## TiTaRu2 (space group Fm-3m, cubic), (110) surface plane
r2SCAN meta-GGA results
remark: on (110), with the saddle 0.67 eV below the gas
H2O dissociation barrier starting from the gas-phase molecule at the r2SCAN level: 0.00 eV

## La3IrGe2 (space group Pnma, orthorhombic), (102) surface plane
GGA-PBEsol results
surface energy per unit area: 0.99 J m-2

## Mg18Zn8MnO27 (space group R-3m)
r2SCAN meta-GGA results
remark: the magnetic order is undecided
maximum local magnetic moment: 4.19 Bohr magnetons
magnetisation μ0M: 0.11 T
lowest energy among non-FM spin configurations, referenced to FM: 0.0 meV per magnetic atom

## (H3O)MgZr2(HSO4)(SO4)5·3H2O (space group P1, triclinic)
r2SCAN+rVV10 results
modulus of elasticity in shear: 16 GPa
Young's modulus (Y): 40 GPa

## SrNi2Pt3 (space group P6/mmm)
r2SCAN meta-GGA results
ρ: 12.94 g/cm^3
signed distance to the hull of all other phases (positive above): 23 meV/atom
cohesive energy Ec: 5.20 eV atom⁻¹
N(EF): 0.59 per eV per atom

## SrPtSi (space group P2_13, cubic), (211) surface plane
r2SCAN meta-GGA results
surface energy per unit area: 1.18 J m-2

## Ti5Sn5O14 (space group P1, triclinic)
r2SCAN+U+rVV10 results
V/N: 13.6 Å^3/atom

## RhAsTe (space group P2_13, cubic), H interstitial defect (H_i)
r2SCAN+rVV10, against HSE06's band edges results
acceptor level position above Ev: 1.00 eV
formation energy of interstitial H⁺ with the Fermi level at the valence band maximum: 0.93 eV